DFT results

non-crystalline Sn0.29Al0.27Si0.23In0.21O1.76 by r2SCAN+rVV10 (remark: a learned potential made the glass) → volumetric mass density 4.872 g/cm³, modulus of elasticity 111.918 GPa, mean coordination of the cations 5.041, average bond distance 1.947 angstrom, formation energy per atom -2.390 eV per atom
non-crystalline Ta0.56Ti0.44O2.28 by r2SCAN+rVV10 (remark: a learned potential made the glass) → volumetric mass density 6.269 g/cm³, modulus of elasticity 97.187 GPa, mean coordination of the cations 5.590, average bond distance 1.943 angstrom, formation energy per atom -3.127 eV per atom
non-crystalline Ge0.43Se0.32Sb0.25 by r2SCAN+rVV10 (remark: a learned potential made the glass) → volumetric mass density 5.245 g/cm³, modulus of elasticity 38.438 GPa, average coordination number 3.137, average bond distance 2.573 angstrom, formation energy per atom -0.013 eV per atom
non-crystalline ZnInSnOx (Zn:In:Sn = 50:40:10) by r2SCAN+rVV10 (remark: a learned potential made the glass) → density d 6.28 g/cm³
amorphous Si50Al25Ba25 oxide by r2SCAN+rVV10 (remark: a learned potential made the glass) → volumetric mass density 3.417 g/cm³, modulus of elasticity 62.485 GPa, mean coordination of the cations 4.926, average bond distance 2.116 angstrom, formation energy per atom -3.160 eV per atom
non-crystalline Te0.67Ge0.2Si0.13 by r2SCAN+rVV10 (remark: a learned potential made the glass) → volumetric mass density 4.958 g/cm³, modulus of elasticity 18.836 GPa, average coordination number 2.667, average bond distance 2.620 angstrom, formation energy per atom 0.043 eV per atom
non-crystalline Se0.55Te0.28Ga0.17 by r2SCAN+rVV10 (remark: a learned potential made the glass) → density d 4.94 g/cm³
non-crystalline Hf0.48Y0.25La0.18Al0.09O1.74 by r2SCAN+rVV10 (remark: a learned potential made the glass) → density d 7.39 g/cm³
a-Fe0.73Hf0.15Si0.12 by r2SCAN meta-GGA (remark: a learned potential made the glass) → volumetric mass density 8.884 g/cm³, average coordination number 12.56, average bond distance 2.661 angstrom, formation energy per atom -0.071 eV per atom
non-crystalline Sb0.4Se0.38Si0.22 by r2SCAN+rVV10 (remark: a learned potential made the glass) → volumetric mass density 4.551 g/cm³, modulus of elasticity 22.659 GPa, average coordination number 2.870, average bond distance 2.565 angstrom, formation energy per atom -0.134 eV per atom
non-crystalline Sr0.5Zr0.5O1.5 by r2SCAN+rVV10 (remark: a learned potential made the glass) → density d 4.85 g/cm³
non-crystalline Si0.72Zr0.23P0.05O2.02 by r2SCAN+rVV10 (remark: a learned potential made the glass) → density d 2.78 g/cm³